Calculated properties

Calculations on the Mn-Pd-Pb compound MnPd$_{2}$Pb (#225) with PBEsol (remark: without LO-TO splitting) yield a top optical phonon of 162 cm-1.